Calculated properties

- half-Heusler ZrNiSn (F-43m): r2SCAN net magnetization 0.00 μ_B/atom
- AgGe2P3 (Cmc2_1): HSE06+D3 net magnetization 0.00 μ_B/atom
- GeSe2 (I4_1/a): HSE06+D3 net magnetization 0.00 μ_B/atom
- Sr3SbO (Pm-3m): r2SCAN+rVV10 net magnetization 0.00 μ_B/atom
- Dy2Pd2Pb (P4/mbm): r2SCAN (remark: 4f moments left out) net magnetization 0.00 μ_B/atom
- CsCl-type CuBe: revTPSS net magnetization 0.00 μ_B/atom
- BaCaCd2Sn2P4 (R3m): r2SCANh net magnetization 0.00 μ_B/atom
- Ac3RhO7 (Cmcm): r2SCAN (remark: the magnetic order is undecided) net magnetization 0.18 μ_B/atom
- ZnMn2N3 (Immm): r2SCAN net magnetization 0.00 μ_B/atom
- BaSr2CaSnSeS4 (P1): r2SCAN+rVV10 net magnetization 0.00 μ_B/atom
- MgPtSn (P6_3mc): r2SCAN net magnetization 0.00 μ_B/atom
- SrMgMo3O8 (P6_3mc): r2SCAN+U net magnetization 0.00 μ_B/atom
- Nd2Co3Al9 (Cmcm): r2SCAN (remark: 4f moments left out) net magnetization 0.00 μ_B/atom
- LiAgTiO3 (C2/m): HSE06 net magnetization 0.00 μ_B/atom
- NaGeS2 (R-3m): r2SCAN+rVV10 net magnetization 0.00 μ_B/atom
- Ta2NbVIr4Ge4 (I-42m): r2SCAN net magnetization 0.00 μ_B/atom
- hexagonal Pd2Si: PBEsol net magnetization 0.00 μ_B/atom
- Sc3C2S2 (C2/m): r2SCAN net magnetization 0.00 μ_B/atom
- Tl3TaO4 (I-43m): r2SCAN net magnetization 0.00 μ_B/atom
- H3PO2 (C2): r2SCAN+rVV10 net magnetization 0.00 μ_B/atom
- K2Pd3Te4 (P6222): HSE06 net magnetization 0.00 μ_B/atom
- ZrN (P-3m1): PBEsol net magnetization 0.00 μ_B/atom
- RbNaSn2Sb2 (P3m1): r2SCAN+rVV10 net magnetization 0.00 μ_B/atom
- NaMo3Tc3Te3Se3S2 (R3): r2SCAN+rVV10 net magnetization 0.00 μ_B/atom
- CoO2 (Pa-3): r2SCAN net magnetization 0.33 μ_B/atom
- GaSiSe (R-3m): r2SCAN+rVV10 net magnetization 0.00 μ_B/atom
- NaBiTeSe (R-3m): r2SCAN+rVV10 net magnetization 0.00 μ_B/atom
- NaW2N3 (P6_3/mmc): r2SCAN net magnetization 0.00 μ_B/atom
- LiNb2O4 (P-3m1): r2SCAN net magnetization 0.00 μ_B/atom
- SrCeHf2O7 (Imma): r2SCAN net magnetization 0.00 μ_B/atom
- ordered Mg0.5Zn0.5S (Pna2_1): HSE06 net magnetization 0.00 μ_B/atom
- HgS2 (Pa-3): r2SCAN net magnetization 0.00 μ_B/atom